Simulation summary

Formula & Space group & Functional & Result \\
\hline
BaLaAu2Sn2 & P-3m1, #164 & PBEsol & elastic constant C33 57.36 GPa; elastic constant C44 24.32 GPa; Drude plasma energy (mean over directions) 2.961 eV; Drude plasma energy (in the basal plane) 3.084 eV; Drude plasma energy (along c) 2.699 eV; resistivity times mean free path, ρλ (mean over directions) 27.99 10⁻¹⁶ Ω m² \\
AgIn2BiS2 & I-4m2, #119 & PBEsol & elastic constant C33 55.18 GPa; elastic constant C44 12.20 GPa; Poisson's ratio (Hill average) 0.395; longitudinal speed of sound in a polycrystal 3.302 km/s; transverse speed of sound in a polycrystal 1.376 km/s; elastic Debye temperature 152.4 K \\
SrAuPtSi2 & I-4m2, #119 & PBEsol & elastic constant C33 177.0 GPa; elastic constant C44 58.56 GPa; Drude plasma energy (mean over directions) 5.329 eV; Drude plasma energy (in the basal plane) 5.273 eV; Drude plasma energy (along c) 5.438 eV; resistivity times mean free path, ρλ (mean over directions) 12.67 10⁻¹⁶ Ω m² \\
Mg3CdSTe3 & R3m & PBEsol+D3(BJ) & elastic constant C33 56.32 GPa; elastic constant C44 9.79 GPa; Poisson's ratio (Hill average) 0.379; longitudinal speed of sound in a polycrystal 3.748 km/s; transverse speed of sound in a polycrystal 1.653 km/s; elastic Debye temperature 178.7 K \\
ZrPd2P2 & P-3m1, #164 & PBEsol & elastic constant C33 221.2 GPa; elastic constant C44 75.52 GPa; Drude plasma energy (mean over directions) 5.712 eV; Drude plasma energy (in the basal plane) 5.463 eV; Drude plasma energy (along c) 6.180 eV; resistivity times mean free path, ρλ (mean over directions) 8.976 10⁻¹⁶ Ω m² \\
VWRh6 & P4/mmm, #123 & PBEsol & elastic constant C33 480.5 GPa; elastic constant C44 217.8 GPa; Poisson's ratio (Hill average) 0.252; longitudinal speed of sound in a polycrystal 6.462 km/s; transverse speed of sound in a polycrystal 3.723 km/s; elastic Debye temperature 515.9 K \\
MgAs2O6 & P-31m, #162 & r2SCAN & elastic constant C33 201.1 GPa; elastic constant C44 65.09 GPa; Poisson's ratio (Hill average) 0.251; longitudinal speed of sound in a polycrystal 7.466 km/s; transverse speed of sound in a polycrystal 4.305 km/s; elastic Debye temperature 661.8 K \\
BaVBiO6 & P312, #149 & PBEsol & elastic constant C33 86.07 GPa; elastic constant C44 28.37 GPa; Poisson's ratio (Hill average) 0.361; longitudinal speed of sound in a polycrystal 4.468 km/s; transverse speed of sound in a polycrystal 2.085 km/s; elastic Debye temperature 280.5 K \\
CaAlIn & I4/mmm, #139 & PBEsol & elastic constant C33 85.60 GPa; elastic constant C44 21.12 GPa; Drude plasma energy (mean over directions) 4.596 eV; Drude plasma energy (in the basal plane) 4.974 eV; Drude plasma energy (along c) 3.727 eV; resistivity times mean free path, ρλ (mean over directions) 16.21 10⁻¹⁶ Ω m² \\
V3Mo3Al2C4 & P3m1, #156 & PBEsol & elastic constant C33 363.1 GPa; elastic constant C44 148.2 GPa; Poisson's ratio (Hill average) 0.238; longitudinal speed of sound in a polycrystal 7.908 km/s; transverse speed of sound in a polycrystal 4.639 km/s; elastic Debye temperature 677.8 K \\
Cs2PbF6 & P-3m1, #164 & vdW-DF3-opt2 & elastic constant C33 34.85 GPa; elastic constant C44 14.88 GPa; Poisson's ratio (Hill average) 0.291; longitudinal speed of sound in a polycrystal 2.792 km/s; transverse speed of sound in a polycrystal 1.516 km/s; elastic Debye temperature 187.0 K \\
LaIr5Al2 & I4/mmm & HSE06 & elastic constant C33 335.8 GPa; elastic constant C44 117.4 GPa; Poisson's ratio (Hill average) 0.270; longitudinal speed of sound in a polycrystal 4.858 km/s; transverse speed of sound in a polycrystal 2.728 km/s; elastic Debye temperature 362.9 K \\
K3RbBeAs2 & R3m, #160 & PBEsol & elastic constant C33 43.10 GPa; elastic constant C44 4.65 GPa; Poisson's ratio (Hill average) 0.291; longitudinal speed of sound in a polycrystal 3.308 km/s; transverse speed of sound in a polycrystal 1.795 km/s; elastic Debye temperature 183.3 K \\
MoNi2Al & P4/mmm, #123 & HSE06 & elastic constant C33 283.2 GPa; elastic constant C44 150.7 GPa; Poisson's ratio (Hill average) 0.297; longitudinal speed of sound in a polycrystal 6.553 km/s; transverse speed of sound in a polycrystal 3.519 km/s; elastic Debye temperature 508.9 K \\
Zr2Ge & I4/mcm, #140 & HISS & elastic constant C33 272.2 GPa; elastic constant C44 119.7 GPa; Poisson's ratio (Hill average) 0.194; longitudinal speed of sound in a polycrystal 6.230 km/s; transverse speed of sound in a polycrystal 3.839 km/s; elastic Debye temperature 465.9 K \\
Y2ZrAs3 & I4/mmm & HISS & elastic constant C33 240.6 GPa; elastic constant C44 52.02 GPa; Poisson's ratio (Hill average) 0.220; longitudinal speed of sound in a polycrystal 5.623 km/s; transverse speed of sound in a polycrystal 3.370 km/s; elastic Debye temperature 392.0 K \\
Au2AgZn4 & R-3m, #166 & PBEsol & elastic constant C33 148.3 GPa; elastic constant C44 15.27 GPa; Poisson's ratio (Hill average) 0.402; longitudinal speed of sound in a polycrystal 3.586 km/s; transverse speed of sound in a polycrystal 1.452 km/s; elastic Debye temperature 193.2 K \\
Ca2MgAl3 & R-3m, #166 & HSE06 & elastic constant C33 109.5 GPa; elastic constant C44 35.69 GPa; Poisson's ratio (Hill average) 0.202; longitudinal speed of sound in a polycrystal 6.613 km/s; transverse speed of sound in a polycrystal 4.042 km/s; elastic Debye temperature 467.9 K \\
Zr2NbTe2 & I4/mmm, #139 & r2SCAN+D3(BJ) & elastic constant C33 55.18 GPa; elastic constant C44 23.88 GPa; Poisson's ratio (Hill average) 0.227 \\
BaAu3Ag2 & P6/mmm, #191 & PBEsol & elastic constant C33 156.7 GPa; elastic constant C44 26.49 GPa; Poisson's ratio (Hill average) 0.362; longitudinal speed of sound in a polycrystal 3.262 km/s; transverse speed of sound in a polycrystal 1.518 km/s; elastic Debye temperature 183.5 K \\
BaSr2ZnSi2O8 & P-3m1, #164 & CAM-B3LYP & elastic constant C33 258.8 GPa; elastic constant C44 46.62 GPa; Poisson's ratio (Hill average) 0.297; longitudinal speed of sound in a polycrystal 6.035 km/s; transverse speed of sound in a polycrystal 3.240 km/s; elastic Debye temperature 454.8 K \\
ZrNiCuSi2 & I-4m2, #119 & PBEsol & elastic constant C33 291.0 GPa; elastic constant C44 105.3 GPa; Drude plasma energy (mean over directions) 4.114 eV; Drude plasma energy (in the basal plane) 4.175 eV; Drude plasma energy (along c) 3.991 eV; resistivity times mean free path, ρλ (mean over directions) 17.09 10⁻¹⁶ Ω m² \\
SrHfCuAs2 & I-4m2, #119 & PBEsol & elastic constant C33 87.54 GPa; elastic constant C44 16.21 GPa; Poisson's ratio (Hill average) 0.320; longitudinal speed of sound in a polycrystal 3.686 km/s; transverse speed of sound in a polycrystal 1.899 km/s; elastic Debye temperature 227.4 K \\
K5AuI4 & I4/mmm, #139 & LDA & elastic constant C33 44.49 GPa; elastic constant C44 2.60 GPa; Poisson's ratio (Hill average) 0.326; longitudinal speed of sound in a polycrystal 2.609 km/s; transverse speed of sound in a polycrystal 1.325 km/s; elastic Debye temperature 131.3 K \\
CuZr3N4 & I4/mmm & PBEsol & elastic constant C33 365.8 GPa; elastic constant C44 115.6 GPa; Poisson's ratio (Hill average) 0.283; longitudinal speed of sound in a polycrystal 7.542 km/s; transverse speed of sound in a polycrystal 4.152 km/s; elastic Debye temperature 610.7 K \\
YTi2Fe3 & P4/mmm & PBEsol & elastic constant C33 284.2 GPa; elastic constant C44 44.36 GPa; Poisson's ratio (Hill average) 0.322; longitudinal speed of sound in a polycrystal 5.924 km/s; transverse speed of sound in a polycrystal 3.034 km/s; elastic Debye temperature 420.1 K \\
Ru3Ni2Al5 & P4/mmm, #123 & PBEsol & elastic constant C33 331.0 GPa; elastic constant C44 118.3 GPa; Poisson's ratio (Hill average) 0.279; longitudinal speed of sound in a polycrystal 6.766 km/s; transverse speed of sound in a polycrystal 3.749 km/s; elastic Debye temperature 533.6 K \\
PtPbBiO6 & P312, #149 & HSE06 & elastic constant C33 108.7 GPa; elastic constant C44 54.18 GPa; Poisson's ratio (Hill average) 0.294; longitudinal speed of sound in a polycrystal 4.373 km/s; transverse speed of sound in a polycrystal 2.361 km/s; elastic Debye temperature 327.9 K \\
W4Cr & I4/m, #87 & HSE06 & elastic constant C33 562.0 GPa; elastic constant C44 149.3 GPa; Poisson's ratio (Hill average) 0.283; longitudinal speed of sound in a polycrystal 5.530 km/s; transverse speed of sound in a polycrystal 3.040 km/s; elastic Debye temperature 409.1 K \\
K4ZnSb2 & R-3m, #166 & PBEsol & elastic constant C33 34.48 GPa; elastic constant C44 2.64 GPa; Poisson's ratio (Hill average) 0.313; longitudinal speed of sound in a polycrystal 2.833 km/s; transverse speed of sound in a polycrystal 1.479 km/s; elastic Debye temperature 142.1 K \\
LuYRu2Si2 & P4mm, #99 & PBEsol & elastic constant C33 167.3 GPa; elastic constant C44 47.29 GPa; Drude plasma energy (mean over directions) 3.423 eV; Drude plasma energy (in the basal plane) 3.421 eV; Drude plasma energy (along c) 3.426 eV; resistivity times mean free path, ρλ (mean over directions) 16.19 10⁻¹⁶ Ω m² \\
MgGeN2 & I-42d & LDA & elastic constant C33 192.0 GPa; elastic constant C44 140.4 GPa; highest zone-centre vibration of the computed cell 768.8 cm⁻¹; Poisson's ratio (Hill average) 0.289; longitudinal speed of sound in a polycrystal 7.864 km/s; transverse speed of sound in a polycrystal 4.284 km/s \\